First-principles data

SevenNet-l3i5 (machine-learned potential) run on Co3Ni3Sn4Te2S2 (space group Cm) (remark: doubtful: it relaxed to a cell whose proportions differ from the given one's by over 8%) finished: G_VRH = 14.24 GPa, E_VRH = 39.44 GPa, highest Gamma-point phonon wavenumber of the calculated cell = 374.7 cm-1
GGA-PBE run on ordered In0.8Al0.2As (space group Cm), (010)-oriented surface, 6.5 Å thick finished: IP = 5.0 eV
PET-MAD-S 1.6 (machine-learned potential) run on ordered Si0.5Ge0.3Sn0.2 (space group Imm2) finished: G_VRH = 39.84 GPa, E_VRH = 100.2 GPa
HSE06@PBE run on 3R-MoS2 (space group R3m), sheet, 3-layer stack finished: calculated bandgap energy = 1.6 eV
GGA-PBEsol run on GeSi5 (space group I-4m2), (100)-oriented surface, H-terminated 5.8 Å slab finished: EA = 3.4 eV
HSE06@PBE run on wurtzite ZnTe (space group P63mc), (10-10) surface, 3.7 Å film finished: EA = 2.8 eV [observed: ZnTe (F-43m): electron affinity = 3.5 eV (approximate value)]
LAK run on NbSi3C4 (space group P3m1), N-for-C substitution (NC) (site 2 of 4), 1/16 substitution finished: mean density of states in a window of roughly ±0.4 eV centred on EF = 0.181 states/eV per atom
GGA-PBE run on ordered Cs0.25K0.75Cl (space group Pm-3m) finished: lattice parameter along the a axis = 6.595 Å
r²SCAN run on Pt3Hg (space group Pm-3m), Au-for-Hg substitution (AuHg), 1/8 substitution finished: lattice parameter along the a axis = 4.031 Å, avg. dopant–NN distance (12 neighbors) = 2.833 Å, lattice volume change on a per-atom basis = -0.512 %
GGA-PBEsol run on InGaAlP3 (space group P3m1), neutral P-on-Al antisite (PAl), supercell of 24 atoms finished: calculated HOMO-LUMO gap = 0.000 eV
PBE+D3(BJ) run on ordered AuBr0.5Cl0.5 (space group I-4m2) finished: mass density = 8.049 g/cc, avg. NN distance rNN = 2.347 Å, lattice parameter along the a axis = 6.912 Å, c-axis lattice parameter = 8.798 Å, mean separation ⟨d⟩ between chlorine and its 2 closest neighbors = 2.320 Å, mean separation ⟨d⟩ between bromine and its 2 closest neighbors = 2.427 Å
WC run on PtPdGeSi (space group Pmn21), (100)-oriented surface, 5.4 Å thick finished: surface formation energy = 1.6 J m-2
GGA-PBE run on wurtzite InSb, (10-10)-oriented surface, 8.1 Å thick finished: surface formation energy = 0.3 J m-2
LDA run on MgCuAl2 (space group Cmcm), (001) surface, 7.0 Å film finished: work function Φ = 4.1 eV
GGA-PBE run on ordered Mg5Al0.5In1.5 (space group Cm) finished: mean separation ⟨d⟩ between indium and its 10 closest neighbors = 3.065 Å, mean separation ⟨d⟩ between aluminum and its 10 closest neighbors = 2.990 Å
r²SCAN run on Hf2WTiC4 (space group C2/m), (010)-oriented surface, 7.9 Å thick finished: calculated bandgap energy = 0.0 eV